Calculated properties

Q: What does PBEsol give for hexagonal WNi$_{3}$ in P6$_{3}$/mmc?
A: The average volume per atom is 11.5 Å3/atom.